First-principles data

r2SCAN+rVV10 gives the etch step (*O)SiF3 + FNO(g) → *ONO + SiF4(g) (FNO breaking the last Si-O back bond; once the site has reacted with 1 HF) on F-terminated α-quartz SiO₂(0001) (9.7 F/nm²) (1.44 nm² surface cell) a ZPE correction to the activation energy from the adsorbed state of 0.02 eV, a ΔZPE (separated reactants → TS) of 0.04 eV, a ΔE_ZPE of adsorption into the pre-reaction state of 0.03 eV and a ZPE correction to the reaction energy (separated reactants → separated products) of 0.01 eV.
r2SCAN+rVV10 predicts that the reaction CH3(g) + H* → CH4(g) (abstraction by a radical) at a surface C atom at a step's edge on H-covered 4H-SiC(0001) with bilayer steps (2.62 nm² cell) has a zero-point energy correction to the activation energy from the adsorbed state of -0.05 eV, a ZPE(TS) − ZPE(separated reactants) of -0.01 eV, a ZPE(adsorbed state before reaction) − ZPE(separated reactants) of 0.04 eV and a ZPE correction to the reaction energy, separated reactants → separated products of 0.10 eV.